| Compound | Space group | Case | Method | Remark | Result |
|---|---|---|---|---|---|
| chalcopyrite-type zinc tin phosphide | - | (001)-plane biaxial strain: -2% | PBEsol+D3(BJ) | - | E(ε) − E(0) 6.406 meV per atom; mean in-plane stress (negative in compression) -2.398 GPa |
| Ta2MoS4Se2 | P-6m2 | - | rev-vdW-DF2 | - | DOS near EF (about ±0.2 eV) 0.606 states/eV per atom |
| Bi2CF2 | P-3m1 | - | r2SCAN+rVV10 | - | E_form -0.68 eV atom⁻¹ |
| Al4InAs4Sb | I-4m2 | (001)-plane biaxial strain: +1.6% | DFT-PBEsol | - | electron band mass 0.09 m_0 |
| Ga6AlPSb6 | Imm2 | - | DFT-PBEsol | doubtful: the gap is so narrow that the bands may be inverted | hole conductivity effective mass (directional harmonic mean) 0.188 m_0 |
| Ni12AlAgCu2 intermetallic | P-1 | (010)-plane biaxial strain: -1.5% | MACE-MPA-0 (machine-learned potential) | - | E(ε) − E(0) 3.822 meV per atom; mean in-plane stress (negative in compression) -3.654 GPa |
| B6AlPSb6 | Imm2 | - | SevenNet-0 (machine-learned potential) | - | lowest zone-center optical phonon frequency (negative if imaginary) 47.42 1/cm |
| AuCu3-type uranium trialuminide | - | ε_[001] = +0.75%, uniaxial | SevenNet-0 (machine-learned potential) | not the ground state | lowest zone-center optical phonon frequency (negative if imaginary) 122.8 1/cm |
| FeIr3 | Pm-3m | on the lattice of UIr3 | PET-OMat-S (machine-learned potential) | - | B0 38 GPa |
| Ti4CuNi | P4/mmm | at 4 GPa | DFT-r2SCAN | - | volume per atom 14.4 Å^3/atom |
| CoAu6In2 intermetallic | C2/m | - | SevenNet-l3i5 (machine-learned potential) | doubtful: it relaxed to a cell whose proportions differ from the given one's by over 8%; without LO-TO splitting | highest-frequency Γ mode without LO–TO splitting 147 1/cm |
| Cu2Hf2GeSiSb2 | P-4m2 | - | DFT (LDA) | - | E_form -0.37 eV atom⁻¹ |